rhombohedral In9Se8 [R-3m]
functional: r²SCAN+rVV10
calculated band gap: 0.0 eV

monoclinic Sr2CaO3 [C2/m]
functional: r²SCAN+rVV10
bulk modulus: 103 GPa